When neutral antisite Cr on the P sublattice (Cr_P) (site 1 of 3) in La2CrIr3P4 (lanthanum chromium iridium phosphide) (space group No. 115) (calculated in a cell of 30 atoms) is calculated with HSE12s (remark: not the ground state), the near-Fermi-level density of states (DOS, window half-width ≈ 0.4 eV) is 0.306 states/eV per atom, the spin polarization P close to the Fermi level is -6.60 %, the cell spin magnetic moment is 12.95 μ_B and the largest single-site spin moment (m_max) is 3.475 μ_B. When Ti3CrN4 (space group Pmmm) is calculated with HSE06, the near-Fermi-level density of states (DOS, window half-width ≈ 0.4 eV) is 0.284 states/eV per atom, the spin polarization P close to the Fermi level is -4.59 % and the largest single-site spin moment (m_max) is 2.457 μ_B. When the (11-20) facet of ordered Cd0.25Zn0.75Te (space group No. 160) (slab thickness = 10.9 Å) is calculated with PET-OMat-S (machine-learned potential), the specific surface energy is 0.20 J/m2. We ran WC on the neutral F interstitial (F_i) in Si7CGe6 (space group No. 146) (calculated in a cell of 28 atoms) (remark: doubtful) and found that its cell spin magnetic moment is 0.001 μ_B and its largest single-site spin moment (m_max) is 0.000 μ_B. We ran HSE06 on the Sc-Co-Au compound Sc4Co2Au (space group No. 166) (remark: doubtful: it includes the strain energy of another functional's geometry) and found that its formation enthalpy is -0.26 eV/atom. We ran r2SCAN+rVV10 on LiMn3S4F2 (space group No. 164) and found that its cell parameter a is 3.395 angstrom and its c-axis length is 15.84 angstrom. When a Ge substitutional on Al (Ge_Al) in Ti-Mo-Al compound TiMo5Al2 (space group No. 115) (1/8 substitution) is calculated with SevenNet-0 (machine-learned potential), the substitution energy is -0.33 eV. We ran LDA on the (11-20) facet of VCo2Si3 (vanadium cobalt silicide) (space group No. 160) (slab thickness = 5.6 Å) (remark: doubtful: it includes the strain energy of another functional's geometry) and found that its specific surface energy is 2.46 J/m2.